DFT results

transition-state theory on ωB97M(2)//PBE0-D3(BJ) run on the gas-phase reaction SiH(NMe2)3 + H2O → Si(NMe2)3(OH) + H2 (remark: not checked against measurements; the barrier from the reactants' complex may be much higher) finished: log10 of the effective first-order rate constant in s⁻¹ for 100 Pa of coreactant at 200 °C = -14.8, log10 of the effective first-order rate constant in s⁻¹ for 100 Pa of coreactant at 300 °C = -11.9, log10 of the effective first-order rate constant in s⁻¹ for 100 Pa of coreactant at 400 °C = -9.8
r²SCAN+rVV10 run on (111)-oriented SrTiO3/CaTiO3 perovskite superlattice, P1 phase, 3/1 stacking of cation planes, no applied stress (remark: not checked against measurements) finished: avg. bond distance for Sr = 2.709 Å, smallest nearest-neighbor distance around Sr = 2.554 Å, effective coordination number (ECN) of strontium = 11.0, maximum displacement of strontium atoms from their ideal sites = 0.08 Å, avg. bond distance for Ca = 2.589 Å, smallest nearest-neighbor distance around Ca = 2.437 Å
r²SCAN ΔSCF on r²SCAN+rVV10 geometries run on AlN(10-10), with one NH2 on each top Al and one H on each top N, N atom (in C6H18HfN3; bonded to 2 C and Hf; one of 3 alike) of the adsorbed product of the step N-H* + Hf(NMe2)4 → N-Hf(NMe2)3* + HNMe2, coverage 1.08 per nm² (remark: its lab check passed, but had no case like this; the product may have lower forms) finished: nitrogen 1s ionisation energy referred to the adsorbate-free surface's vacuum level after calibration against a single measured line = 401.40 eV, EB(N 1s) − EB(substrate N 1s) = 0.53 eV, ΔBE_initial(N 1s) vs. substrate peak = 0.03 eV, final-state contribution to the N 1s core-level shift relative to the substrate peak = 0.50 eV
LAK on r²SCAN geometries run on In-Ga-Zn oxide (amorphous, 2:3:1 metal atomic ratio), Zn atom (bonded to 5 O; 2.51 Å from the defect) at interstitial H (charge -1; as a hydroxyl; nearest metals Zn at 2.5 Å, Ga at 2.5 Å, Ga at 2.6 Å, Ga at 2.8 Å and Ga at 3.2 Å) (remark: such values missed their lab check; a learned potential made the glass; metals trap two of the electrons, and in HSE06 such forms are almost never as stable as charge +1) finished: ⁶⁷Zn NQCC (C_Q) = 5.3 MHz
LDA on r²SCAN+rVV10 geometries run on T-phase (P42/nmc) ZrO2 (101) film with 6 layers of metal ions and vacuum on both sides, planes indexed in a 3.6 × 3.6 × 5.2 Å lattice, bare surfaces, 2 aluminum replacing zirconium and 1 oxygen vacancy per 45 Å² cell, dopants in the middle of the film (remark: not checked against measurements; the doped film is only metastable) finished: ΔE_sol vs. corundum and monoclinic ZrO2 = 1.279 eV per Al, doping-induced change in vacuum-level offset (absolute value) = 0.07 eV
r²SCAN+rVV10//rev-vdW-DF2 run on atomic C adsorbed on Ir(111) precovered with 7.8 CH per nm², 1.03 nm² cell (remark: the same calculation in rev-vdW-DF2 missed its lab check on clean surfaces) finished: ΔE_form (ref. CH4(g) and H2(g)) = 2.32 eV, adsorption energy relative to that on the clean surface (positive = destabilized) = 0.92 eV
scalar-relativistic r²SCAN run on free pair of neutral chlorine and potassium atoms, lowest-lying state found, taken as positive with the positive pole at K finished: net electric dipole at a pair distance of 1 Å = 0.80 D, net electric dipole at a pair distance of 1.1 Å = 0.70 D, net electric dipole at a pair distance of 1.2 Å = 0.61 D, net electric dipole at a pair distance of 1.3 Å = -0.44 D, net electric dipole at a pair distance of 1.4 Å = 0.66 D, net electric dipole at a pair distance of 1.5 Å = 1.54 D
PBEsol run on Au cluster with 3 atoms on a free-standing MoS2 single layer containing V_S at one in 16 top S sites, best structure from the search, no reaction with the substrate (remark: the same calculation in r2SCAN+rVV10 missed its lab check; each separated part has a vacancy of its own) finished: binding energy per atom relative to isolated adatoms (positive = bound) = -0.45 eV, dissociation energy for loss of one atom as an isolated adatom = -0.59 eV
one-shot HSE06 on r²SCAN+rVV10 orbitals and geometries run on free-standing GeO2 in the rutile structure (P42/mnm, (001) slab, thickness = 3 cation layers), adsorbates: none, symmetry: constrained (remark: not checked against measurements; keeps its phase only while its symmetry is held; the k-mesh can miss a band edge) finished: electron affinity from the bulk CBM, averaged over both surfaces = 4.96 eV
r²SCAN+rVV10 run on atomic Br adsorbed on hydroxylated monoclinic HfO2(-111), with 2.3 terminal OH and 2.3 bridging OH per nm², coverage 0.76 per nm² finished: Q_Bader(adsorbate), net = -0.28 e, vacuum level shift upon adsorption = 0.19 eV, absolute net spin population of the adsorbate from Hirshfeld analysis = 0.55 μ_B
transition-state theory on optB88-vdW//r²SCAN+rVV10 run on bare Mo(110), tricarbonyl(cycloheptatriene)molybdenum adsorbed on a full inhibitor layer of pyridine (bound by pyridine → C5H4N* + ½ H2; 4.6 per nm²), less one molecule per cell,, 1.54 nm² cell, gas at 10 Pa (remark: not checked against measurements; with estimated vibrations) finished: base-10 logarithm of the equilibrium fractional coverage of the intact adsorbate at 250 °C, without reactions = -6.1
HSE06 on r²SCAN geometries run on amorphous form of InGaZnO4, O atom (bonded to 1 In and 2 Ga; 2.61 Å from the defect) at an O vacancy holding one H (charge +1; as H on metal; the missing O was bonded to 2 In, 1 Ga and 1 Zn; nearest metals In at 2.0 Å, Zn at 2.1 Å, Ga at 2.2 Å, In at 2.8 Å and Zn at 3.2 Å) (remark: such values missed their lab check; a learned potential made the glass) finished: ¹⁷O quadrupole coupling C_Q (eQV_zz/h) = 6.55 MHz
PBEsol on rescaled r²SCAN geometries run on AuAl2 (purple plague) (No. 225), O interstitial, lowest-energy site, O coordinated by 2 Al, O from H2O with H2 released (remark: not checked against measurements) finished: solution energy without ZPE correction = 0.99 eV, ZPE-corrected solution energy (ZPE from r2SCAN) = 0.76 eV
harmonic transition-state theory on r²SCAN+rVV10//rev-vdW-DF2 run on surface reaction Pt(CH3)2* → Pt(CH2)(CH3)* + H* on the Si-terminated PtSi(011) surface (axes b < a < c) (remark: the same calculation in rev-vdW-DF2 missed its lab check on barriers) finished: log10 of the reverse rate constant in s⁻¹ at 300 °C, per site at unit coverages = -2.6
r2SCAN run on F-43m GaAs host with germanium incorporated at 3.12% of the gallium lattice positions (6.9×10²⁰ cm⁻³), neutral dopants on a regular lattice, r2SCAN cell of the dopant-free crystal, SOC off (remark: not checked against measurements) finished: electron–dopant coupling strength (RMS matrix element × cell volume, Δk = 0.96 Å⁻¹, 0.42 eV from the CB edge) = 120 eV Å³
HISS run on amorphous In-Si oxide (In:Si = 14:1) (remark: a learned potential made the glass; not checked against measurements; larger cells give narrower gaps) finished: theoretical band gap including tail states = 3.05 eV
HSE06 on r²SCAN geometries run on amorphous In-Ga oxide (In:Ga = 1:5), O atom (bonded to 2 In and 1 Ga; 3.17 Å from the defect) at interstitial H (charge -1; as H on metal; nearest metals Ga at 1.7 Å, In at 2.3 Å, Ga at 2.5 Å, In at 2.8 Å and In at 3.1 Å) (remark: such values missed their lab check; a learned potential made the glass; usually not the lowest form at this charge) finished: ¹⁷O quadrupole coupling C_Q (eQV_zz/h) = 6.07 MHz
ωB97M-V/C-PCM//B3LYP-D4 run on aqueous oxidation of the Si-H bond of SiH-H on an edge of a ten-atom cage cut from silicon and capped with H, as on a (100) face (a cluster model of silicon) by peracetic acid, extra explicit H2O: 3, etchant: 1 mol/L, reaction type: multistep oxidation (remark: this method missed its lab check) finished: Gibbs free energy of activation ΔG‡ at 25 °C for the greatest climb from the reactants or any previously reached minimum = 149.0 kJ mol⁻¹, log10 of the Eyring rate constant per bond (s⁻¹) at 25 °C and 1 M etchant = -13.3
r²SCAN on r²SCAN+rVV10 geometries run on amorphous SiBCN with 8% H (modelled as Si28B24N54C8H10), one CO2 molecule, at one cell's lowest site, centred 2.78 Å from the nearest atom of the undisturbed glass, closest contact O to H 2.41 Å (remark: not checked against measurements; the glass is a bond-switching model; for the intact gas, which may also react with the glass) finished: incorporation energy E_inc (free-gas reference, negative means bound) = -0.20 eV
RPBE on r²SCAN+rVV10 geometries run on one Bi atom on suspended single-layer 1H-WSe2 with a pair of neighbouring V_Se in the upper face (remark: the same calculation in r2SCAN+rVV10 missed its lab check) finished: binding energy at the global-minimum site with respect to the free atom, positive if bound = 2.03 eV, energy at the top of the pass-through barrier, relative to the atom far from the sheet = 4.30 eV, energy relative to an adatom on the pristine sheet at its deepest site = -2.09 eV, energy change from an adatom on the pristine sheet to the transition state for crossing the sheet = 4.24 eV
CCSD(T)//ωB97X-D3(BJ) run on the gas-phase dissociative electron attachment e⁻ + CBr2 → CBr + Br⁻ (remark: not checked against measurements) finished: 0 K thermochemical threshold energy = -0.62 eV
ωB97M-V//ωB97X-D3(BJ) run on gas-phase dissociation HfCp2Me → HfCp2 + CH3 (remark: not checked against measurements; a ground state's spin is unsure) finished: dissociation energy at 0 K = 3.30 eV
r²SCAN+rVV10 run on two-monolayer pseudomorphic Pd film on Ru(0001) (remark: the added element's arrangement is assumed) finished: WF = 5.3 eV
optB88-vdW//r²SCAN+rVV10 run on methylated amorphous SiO2 (a model of SiOCH), with 2.8 Si-CH3 and 1.4 OH per nm², RuO4 adsorbed, 1.45 nm² cell (remark: not checked against measurements; a lower, reacted state exists; one patch of a glass that a learned potential made; the slab may have a lower form) finished: molecular adsorption energy, E(surface + molecule) − E(surface) − E(molecule) = -0.69 eV
rev-vdW-DF2//r²SCAN+rVV10 run on a-MoO3 surface (4.1 OH nm⁻²) representing the native oxide of molybdenum, tricarbonyl(1,3-cyclohexadiene)ruthenium adsorbed, 1.46 nm² supercell (remark: not checked against measurements; an electron probably moves on adsorption; one patch of a glass that a learned potential made) finished: molecular adsorption energy, E(surface + molecule) − E(surface) − E(molecule) = -0.88 eV
r2SCAN run on Ge (Fd-3m), in compression along [100], other stresses relaxed finished: Ge–Ge distance for the most elongated neighbor pair under 10% compressive strain = 2.437 Å, Ge–Ge distance for the most elongated neighbor pair under 12% compressive strain = 2.437 Å, Ge–Ge distance for the most elongated neighbor pair under 14% compressive strain = 2.439 Å, Ge–Ge distance for the most elongated neighbor pair under 16% compressive strain = 2.442 Å, Ge–Ge distance for the most elongated neighbor pair under 18% compressive strain = 2.445 Å, Ge–Ge distance for the most elongated neighbor pair under 20% compressive strain = 2.450 Å
PBE0-D3(BJ)//ωB97X-D3(BJ) run on ionizing collision of an electron with a free SnH2(CF3) molecule producing SnH(CF3) + H⁺ + 2e (remark: not checked against measurements) finished: 0 K thermochemical threshold energy = 15.53 eV
HSE06 run on Si2N2O (disilicon dinitride oxide) (No. 36), pair made of a vacancy on the N sublattice and the H interstitial, charge +1, spin 1/2, about C1 symmetry, nucleus: Si with 1 O at 1.66 Å and 3 N at 1.71 to 1.72 Å, 3.1 Å from the atom with the most spin (remark: this charge is never the stable one) finished: site spin magnetisation (Voronoi-cell integration) = 0.005 electrons, l = 0 projected spin population in the atom's PAW sphere = 0.002 electrons, atomic p spin population ρp (PAW sphere) = 0.003 electrons, integrated d spin density inside the atomic PAW sphere = 0.001 electrons
r2SCAN run on Na_i in amorphous Na2Si2O5, q = +1, average of the lowest-energy sites of the cells (remark: a learned potential made the glass) finished: Bader charge of Na = 0.91 e, N↑ − N↓ = 0 μ_B
transition-state theory on ωB97M-V//PBE0-D3(BJ) run on gas-phase reaction As(OtBu)3 → As(OH)(OtBu)2 + Me2C=CH2 (remark: not checked against measurements) finished: log10(k∞/s⁻¹) at 200 °C = -10.3, log10(k∞/s⁻¹) at 300 °C = -6.0, log10(k∞/s⁻¹) at 400 °C = -3.0
B2GP-PLYP-D3(BJ)//ωB97X-D3(BJ) run on the gas-phase dissociative electron attachment e⁻ + TiF(NMe2) → TiF⁻ + NMe2 (remark: not checked against measurements) finished: 0 K thermochemical threshold energy = 2.69 eV
RPBE//rev-vdW-DF2 run on CH3C(CH3)NCCH* dissociation into CH3C(CH3)N* and CHC* on the Co/Si-terminated CoSi(100) surface (remark: not checked against measurements) finished: reaction energy E_rxn, non-interacting separate adsorbates = -0.42 eV